Simulation summary

Sr-Ho-Pa-Bi compound Sr2HoPaBi4 [P2/m] by r²SCAN+rVV10 (remark: 4f levels left out) → E_hull 6 meV/atom, ρ 8.45 g/cm³, formation energy per atom including spin-orbit coupling -0.897 eV per atom
CsN2F [C2/m] by r²SCAN+rVV10 → electric field gradient (EFG) V_zz at fluorine nuclei 0.96 ×10²¹ V/m², EFG asymmetry (F) 0.27
C12H12Br2N2Zn [P-1] by r²SCAN+rVV10 → energy spacing of the two uppermost valence bands 0.01 eV
ScMnCoGe2 (scandium manganese cobalt germanide) [I-4m2] by r2SCAN → CIELAB lightness L* 75, colour parameter a* 0.00, CIELAB yellow-blue coordinate b* 3, CIELAB chroma 3